First-principles data

LAK on r²SCAN geometries gives α-Ga2O3 (R-3c) with Zr on 6.25% of the Ga sites (2.6×10²¹ cm⁻³) (periodic array of neutral dopants, at the undoped r2SCAN lattice, no spin-orbit coupling) (remark: the same calculation in HSE06 missed its lab check; dopant states pin the Fermi level, so the carrier count is an estimate) an optical effective mass of the undoped host in the rigid-band approximation at the same electron concentration of 0.507 m₀ and a bare plasma frequency ω_p of the pristine host under rigid-band n-type doping to the same carrier density of 2.45 eV. DD-PBE0 on HSE06 geometries predicts that Pt on Si's site in 3C-SiC (F-43m) (3C polytype, charge +1, spin 1/2, about C1 symmetry) has a total spin population on the C atoms of 0.57 electrons, a total spin population on the Pt atoms of 0.28 electrons and a total spin population on the Si atoms of 0.15 electrons. r²SCAN+rVV10 on rev-vdW-DF2 geometries predicts that an ordered monolayer of the phosphonic acid C11H25O4P (R-PO(OH)2 → RPO3H* + ½ H2, R = 11-hydroxyundecyl) on pristine Ta(110) (1-molecule cell, 4.35 molecules/nm²) (remark: this kind of calculation missed its lab check; such changes were mostly too negative) has a work function change upon coating of -2.71 eV. BEEF-vdW + harmonic transition-state theory on rescaled rev-vdW-DF2 geometries and vibrations gives penetration of atomic carbon into the aluminum-terminated (110) surface of Al3Ta (θ_C = 1.4 atoms/nm², lowest surface minimum → lowest subsurface minimum ≤ 2.15 Å deep) (remark: not checked against measurements) a log₁₀[k(200 °C)/s⁻¹] of 0.7, a log₁₀[k(300 °C)/s⁻¹] of 2.9 and a log₁₀[k(400 °C)/s⁻¹] of 4.4. r²SCAN+rVV10 gives the etch step H2O2(g) → H2O (near the surface, with no covalent bond to it) + O (on a further Si and a further Si), with the surface's Si-Si parted (the first reaction of H2O2 near the Si-Ge back bond of (*Ge)2(*GeH)SiH) on (100)-oriented Si0.5Ge0.5 with a 2×1 surface whose dimer atoms each carry one H (near the site: one Ge that starts bonded to Si at 2.39, Si at 2.40, Si at 2.44 and Ge at 2.45 Å, 1.22 nm² cell) (remark: one random arrangement of the alloy) a ZPE correction to the activation energy from the adsorbed state of -0.05 eV, a zero-point vibrational energy (ZPVE) contribution to the transition state energy relative to isolated reactants of -0.02 eV, a ΔZPE_ads (before reaction) of 0.03 eV and a ZPE(product) − ZPE(separated reactants) of 0.03 eV. r²SCAN+rVV10 gives a surface Hf atom (bonded to 6 O, and to Cl of the adsorbate; 1.9 Å below the adsorbate-free surface's top heavy atom; one of 2 alike) beside reacted Si2Cl6 (split into Cl4Si2 (on O) and 2 × Cl (on Hf)) on hydroxyl-terminated monoclinic HfO2 (-111) (terminal OH: 2.3 nm⁻², bridging OH: 2.3 nm⁻², H2O: 2.3 nm⁻²) (θ = 0.76 nm⁻²) (remark: other products may be lower) a minimum Hf–O bond length of 2.08 Å, a longest Hf–O bond length of 2.20 Å and a surface–adsorbate Hf–Cl bond length of 2.56 Å. optB86b-vdW on r²SCAN geometries gives vacancy-assisted Zn migration in TaB2 (#191) (substitutional on the Ta site, paired with V_Ta) (remark: not checked against measurements; an upper bound; activation energies built on it missed their lab check) a migration barrier within the (001) plane of 5.23 eV, an E_m (3D), upper bound of 7.56 eV and an energy of the highest solute–vacancy exchange transition state above the lowest-energy solute–vacancy pair of 0.06 eV. r²SCAN with a full core hole gives an O atom (neighbours In at 2.08 Å (which has 6 O), In at 2.17 Å (6 O), In at 2.28 Å (5 O), In at 2.29 Å (6 O)) in In-Zn-O in the amorphous phase (In:Zn at. ratio 5:1) (quenched structure 7, no defects, broadening of 1 eV, energy axis shifted so the ZnO peak matches experiment) (remark: such values missed their lab check; a learned potential made the glass) an O K-edge absorption onset at a cross section of 0.25 Mb of 531.74 eV, an intensity-weighted mean energy of the O K-edge absorption (528–548 eV) of 538.09 eV, a photon energy of the 1st of 2 absorption maxima at the oxygen K edge of 533.4 eV and an O K-edge NEXAFS peak energy (2nd peak out of 2) of 537.2 eV. r²SCAN predicts that a freestanding 2.99-nm-thick (10-10)-oriented thin film of Pt2Al3 (#164) (conduction along [1-210] at 300 K, 25 layers of atoms, each face ending in aluminum) (remark: not checked against measurements) has a ballistic electrical conductance per unit width with a rigid -0.2 eV shift of the Fermi level of 18.1 G₀/nm, a ballistic electrical conductance per unit width with a rigid -0.1 eV shift of the Fermi level of 16.9 G₀/nm, a ballistic electrical conductance per unit width with a rigid +0.1 eV shift of the Fermi level of 15.6 G₀/nm and a ballistic electrical conductance per unit width with a rigid +0.2 eV shift of the Fermi level of 15.2 G₀/nm. r²SCAN gives ZnTe (F-43m) (in shear on (111) along [1-10], other stresses relaxed) a strain normal to the shear plane at 1.4% shear strain of 0.0 %, a strain normal to the shear plane at 3.5% shear strain of 0.0 %, a strain normal to the shear plane at 7% shear strain of 0.0 %, a strain normal to the shear plane at 10.5% shear strain of 0.1 %, a strain normal to the shear plane at 14% shear strain of 0.2 % and a strain normal to the shear plane at 17.5% shear strain of 0.1 %. r²SCAN predicts that an H atom (neighbours In at 1.75 Å (which has 6 O); nearest O at 2.49 and 2.55 Å) at interstitial H (charge -1; as H on metal; nearest metals In at 1.7 Å, Ga at 2.6 Å, In at 2.8 Å, In at 3.0 Å and In at 3.4 Å) in In-Ga-O in the amorphous phase (In:Ga at. ratio 2:1) (remark: such values missed their lab check, which had only other elements; a learned potential made the glass; usually not the lowest form at this charge; includes a lasting rearrangement of the glass) has a ²H quadrupole coupling C_Q (eQV_zz/h) of 0.059 MHz and an electric-field-gradient (EFG) asymmetry η of 0.06. HSE gives Pd incorporated on the Zn sublattice in B4 ZnO (charge +2, spin 1, about C3v symmetry, nucleus: Zn with 4 O at 1.92 to 2.06 Å, 3.02 Å from the atom with the most spin, mean of 3 alike) (remark: the isotropic part lacks core polarization) a ⁶⁷Zn Fermi contact parameter a of -2.78 MHz and a b(⁶⁷Zn) (hyperfine convention A∥ = a + 2b) of 0.06 MHz. harmonic transition-state theory on r²SCAN+rVV10//rev-vdW-DF2 gives the decomposition of surface-bound CH3CH(CH3)OH to surface-bound CH3C(CH3)OH and H on Rh(111) with 9.9 coadsorbed F atoms per nm² (simulation cell of 1.01 nm² in the surface plane) (remark: the same calculation in rev-vdW-DF2 missed its lab check on clean surfaces' barriers; the barrier may be too high, as the path starts above the reactants' lowest state; only an estimate, as no saddle converged; the slab's lower magnetic state isn't used; may be too fast, as any rise to the separated fragments isn't counted) a log10(k_1/s⁻¹), forward step, T = 200 °C of 2.3, a log10(k_1/s⁻¹), forward step, T = 300 °C of 4.2 and a log10(k_1/s⁻¹), forward step, T = 400 °C of 5.5. r²SCAN gives an In atom (bonded to 5 O; 3.37 Å from the defect) at an O vacancy (charge 0; the missing O was bonded to 2 Ga and 1 Zn; nearest metals Ga at 1.3 Å, Zn at 1.9 Å, Ga at 2.7 Å, Zn at 2.8 Å and In at 3.4 Å) in amorphous phase of In-Ga-Zn-O with 2:1:2 cation stoichiometry (remark: not checked against measurements; a learned potential made the glass; includes a lasting rearrangement of the glass; with the core hole its sign may differ) an initial-state contribution to the In 1s binding energy shift from the average over In atoms in the defect-free film of 0.06 eV and an initial-state In 1s core-level binding energy shift relative to the same atom in the defect-free structure of -0.18 eV. r²SCAN+rVV10 gives the band of the symmetric C-H stretch of CH3 bonded to Si (3 modes per cell) at the reacting site after the step O-H* + SiMe3(NMe2) → O-SiMe3* + HNMe2 on hydroxylated hexagonal La2O3(0001) at a coverage of 10.0 OH per nm² (lateral cell size 1.2 nm²) (remark: one of several forms of this termination; the product may have lower forms) an average bond length for the stretching mode of 1.096 Å and a bond-projected interatomic force constant in Cartesian coordinates of 29.6 eV/Å². HSE06-D3(BJ) on r²SCAN+rVV10 geometries predicts that one N atom on freestanding graphene with a di-vacancy (remark: barely checked against measurements) has an adsorption energy at the most favorable site (isolated-atom reference, positive if exothermic) of 7.41 eV, a relative energy at the most stable site, ½ N2 reference of -2.54 eV and a deepest-site energy with respect to the adsorbed atom on the undefected layer of -7.00 eV. binary-encounter-Bethe (BEB) theory on G0W0 levels//ωB97X-D3(BJ) gives gaseous SeMe(CF3) (name: methyl(trifluoromethyl)selenium) (remark: not checked against measurements) an electron-impact total ionization cross section (TICS) at 10 eV of 0.0964 Å², an electron-impact total ionization cross section (TICS) at 12 eV of 0.488 Å², an electron-impact total ionization cross section (TICS) at 15 eV of 1.33 Å², an electron-impact total ionization cross section (TICS) at 20 eV of 3.34 Å², an electron-impact total ionization cross section (TICS) at 30 eV of 6.96 Å² and an electron-impact total ionization cross section (TICS) at 50 eV of 10.4 Å². HSE06 on r²SCAN geometries predicts that a Ga atom (neighbours O at 1.85, 1.86, 1.87 and 1.87 Å; nearest metal In at 3.03 Å; 4.89 Å from the defect) at an O vacancy holding one H (charge 0; as H on metal; the missing O was bonded to 2 In and 1 Ga; nearest metals Ga at 1.8 Å, In at 2.4 Å, In at 2.5 Å, Ga at 3.1 Å and Zn at 3.2 Å) in amorphous In-Ga-Zn oxide (In:Ga:Zn = 3:1:2) (remark: a learned potential made the glass; it may ionize in a larger cell; this form is never the stable one in HSE06) has a s contribution to the local spin moment in the PAW sphere of 0.005 electrons, a p spin population ρ_p inside the atom's PAW sphere of 0.004 electrons and a d-orbital spin population in the atom's PAW sphere of 0.001 electrons. HSE predicts that a complex of N incorporated on the O sublattice and Mg incorporated on the Si sublattice in α-quartz SiO2 (#154) (most stable geometry for each charge state) (remark: not checked against measurements) has a (2+/+) charge transition level above the VBM of 2.16 eV. ωB97M-V//ωB97X-D3(BJ) predicts that a ligand-transfer intermediate in the gas-phase reaction SnCl2 + AlH(CH3)2 → SnHCl + Al(CH3)2Cl (singlet spin state, old bonds retained alongside the new) (remark: not checked against measurements) has a relative enthalpy at 298 K (vs. separated reactants) of -136.3 kJ mol⁻¹. r²SCAN+rVV10 gives initially bare Si(111), with adatoms and rest atoms (2×2), after adsorbing 0.7 HCl per nm² (1.53 nm² cell) (remark: a rebuilt layer, which a real surface needn't reach; this method missed its lab check on level shifts) a ΔE_vac vs. the unmodified surface (referenced to the potential deep in the slab) of 0.05 eV. r²SCAN gives a complex of a vacancy on the O sublattice and P incorporated on the Si sublattice in zircon (ZrSiO4) (charge +1, atom: P with 3 O at 1.60 Å, part of the defect) a ground-state q_Bader(P) of 2.30 e. DD-r²SCAN gives a complex of an O interstitial and an interstitial H atom in bixbyite In2O3 (total magnetic moment 1 μB for q = +2 and 0 μB for q = +1, metastable configuration at q = +1) (remark: the pair isn't bound at some charges; such values missed their lab check) a vertical emission energy for radiative electron capture at charge state +2 of 0.82 eV. r²SCAN ΔSCF on HSE06 geometries gives a Si atom (bonded to 3 O at 1.62 to 1.64 Å and 1 C at 1.96 Å; 1.0 Å from the defect's centre; 1.4 Å into the amorphous SiO2 from the interface at the C face (000-1) of 4H-SiC) at an O vacancy (charge 0; 0.6 Å into the amorphous SiO2 from the interface at the C face (000-1) of 4H-SiC) in a stack of SiO2/4H-SiC structure (polar faces) after nitridation (remark: atoms' shifts narrowly missed their lab check; one small model of the interface; a lower structure may be missing; the frozen core made Si's shifts 12% too large in test molecules) a defect-induced shift in the Si 2p binding energy of the same atom of -0.06 eV.